Simulation summary

When a nearest-neighbor Ni_i–N_Si pair in diamond cubic elemental silicon (space group Fd-3m) (total magnetization (μB): 1 for q = 0, 0 for q = -1) is calculated with hybrid DFT (HSE06) (remark: such energies were too low in their lab check), the vertical transition energy for radiative electron capture, initial charge state 0 is 0.51 eV, the vertical defect-to-conduction-band transition energy, initial charge -1 is 0.77 eV, the vertical emission energy for radiative hole capture at charge state -1 is 0.37 eV and the vertical valence-band-to-defect transition energy, initial charge 0 is 0.63 eV.
We ran DFT (r2SCAN) on Mg on Si's site next to interstitial F in 4H-SiC (space group P63mc) (on the quasi-cubic site of Si, net spin 2 μB at charge +1 and 1 μB at charge 0) (remark: the spin is unsure; such energies were too low in their lab check) and found that its vertical transition energy for radiative electron capture, initial charge state +1 is 2.08 eV and its vertical valence-band-to-defect transition energy, initial charge +1 is 0.53 eV.
When a nearest-neighbor V_O–S_O pair in β-gallia (O sites with 3 Ga ligands, mean bond length 1.91 Å, and 4 Ga ligands, mean bond length 2.01 Å, net spin moment 0 μB when the charge is +2 and 1 μB when it is +1, metastable geometry at charge +1) is calculated with DD-r2SCAN (remark: one charge is never the lowest (negative U); the host also self-traps holes; such values missed their lab check), the vertical emission energy for radiative hole capture at charge state +1 is 3.58 eV.
When a nearest-neighbor V_O–C_O pair in monoclinic hafnium dioxide (space group P2_1/c) (O sites with 4 Hf ligands, mean bond length 2.20 Å, and 3 Hf ligands, mean bond length 2.08 Å, net spin moment 1 μB when the charge is +3 and 0 μB when it is +2, metastable geometry at charge +3) is calculated with DFT (r2SCAN) (remark: it has rearranged away from the named sites; one charge is never the lowest (negative U); such energies were too low in their lab check), the vertical transition energy for radiative electron capture, initial charge state +3 is 2.36 eV and the vertical defect-to-conduction-band transition energy, initial charge +2 is 4.29 eV.